Calculated properties

r²SCAN gives intermetallic NiIr2Cu in P4mm an average Ni Bader charge of 0.13 e, an average Ir Bader charge of -0.14 e and an average Cu Bader charge of 0.15 e.